First-principles data

According to PBE0@PBE, the (010) surface plane of Al1 Ga1 In2 P4 (Cm) (4.0 Å thick film) has a conduction band minimum below the vacuum level of 3.0 eV. At the PET-OMat-S (machine-learned potential) level, a N atom occupying a S lattice site (NS) (next to 2 Zn) in Cd2 Mg1 O2 S2 Zn1 (Amm2) (on 1 of 8 sublattice sites) shows a substitution energy of 3.2 eV. At the SevenNet-0 (machine-learned potential) level, a neutral Se-on-S antisite (SeS) in Al2 S1 Se1 (Pmn2_1) (32-atom supercell, referenced to the pure elements) shows an E_f of 0.4 eV. At the PET-MAD-S 1.6 (machine-learned potential) level, the (111) surface plane of α′-Ag3In (Pm-3m) (7.3 Å thick film) shows a surface formation energy of 0.7 J m⁻². According to HSEsol, a P atom occupying a C lattice site (PC) in zinc-blende germanium carbide (25% P doping) (remark: doubtful) has a total spin moment ms of the cell of 0.463 μ_B and a largest local magnetic moment (spin contribution) of 0.039 μ_B. According to PBEsol, the (100) surface plane of alpha-LiSiNO (13.1 Å thick film) (remark: doubtful: it includes the strain energy of another functional's geometry) has a surface formation energy of 1.7 J m⁻². According to PET-OMAD-S+D3(BJ) (machine-learned potential), a sheet of antimony sulfide (C2/m) (layer count 2) has a cleaving energy of 0.6 J m⁻². According to PBEsol, the (001) surface plane of anatase iridium oxide (7.2 Å thick film) has a nearest-neighbor distance averaged over all atoms of 1.965 Å, a film thickness measured between the outermost atomic centers of 5.303 Å and a min. internuclear distance of 1.958 Å. At the PBE level, a Te atom occupying a Sb lattice site (TeSb) in Al2 As3 Ga2 Sb1 (Pmm2) (on 1 of 4 sublattice sites) (remark: doubtful: it includes the strain energy of another functional's geometry) shows a substitution energy of 0.2 eV. According to PBEsol, the (11-20) surface of PtCoO2 (R-3m) (5.6 Å film) has a WF of 4.9 eV. At the revTPSS level, the (100) surface of HfGeO4 (Cmmm) (9.8 Å film) shows a valence band maximum below the vacuum level of 7.7 eV. At the HSE06 level, a sheet of Bi1 Sb3 Se3 Te3 shows a computed widest band gap in the vicinity of the Fermi level of 1.235 eV and a computed energy gap between occupied and unoccupied states of 1.235 eV.